Simulation summary

Within r2SCAN+rVV10, a bilayer of GaSe-type Ga2SSe (S-Ga-Ga-Se from the bottom) on GaSe-type Ga2SSe (Se-Ga-Ga-S from the bottom) midway between AbbA BccB and AbbA CaaC stacking (sites lettered from the bottom, anions in capitals) (remark: not checked against measurements) is found to have an energy relative to AbbA BccB stacking of 15.24 meV per unit cell and an interlayer spacing between the facing atomic planes of 3.279 Å.